HSE06 on r2SCAN geometries run on a-GaZnO (Ga:Zn = 1:1), Zn atom (bonded to 4 O; 3.85 Å from the defect) at an O vacancy holding one H (charge -1; as H on metal; the missing O was bonded to 2 Ga and 1 Zn; nearest metals Ga at 1.4 Å, Ga at 2.0 Å, Zn at 2.0 Å, Ga at 3.3 Å and Ga at 3.5 Å) (remark: such values missed their lab check; a learned potential made the glass; metals trap two of the electrons; includes a lasting rearrangement of the glass) finished: nuclear quadrupole coupling constant C_Q of ⁶⁷Zn = -30.1 MHz